First-principles data

- Si(100)-(2×1), with one F on each dimer atom, one impact of a neutral 5 eV F atom, incident along the normal, on a line that passes 1.31 Å from Si 2.5 Å below the top and 0.63 Å from Si 3.9 Å below the top, slab at 0 K, at the moment of the greatest force on the projectile: r²SCAN+rVV10 on r²SCAN geometries (remark: not checked against measurements; one trajectory, not a mean) E_pot − E_pot(slab at rest, projectile at ∞) -0.12 eV
- rearranged form of bare β-Si3N4(0001), one impact of a neutral 50 eV Ar atom, incident along the normal, aimed at a point 0.1 Å from the middle of the widest gap between the top atoms, on a line that passes 0.24 Å from N 1.7 Å below the top and 1.54 Å from Si 1.9 Å below the top, slab at 0 K, at the moment of the greatest force on the projectile: PBEsol on r²SCAN geometries (remark: not checked against measurements; one trajectory, not a mean) E_pot − E_pot(slab at rest, projectile at ∞) 11.64 eV